LDA predicts that the neutral Ti vacancy (V$_{Ti}$) in titanium copper oxide (Ti$_{3}$Cu$_{2}$O) [#213] (24-atom host supercell, chemical potentials taken from the elemental phases) (remark: doubtful: it includes the strain energy of another functional's geometry) has an energy of formation of 2.3 eV.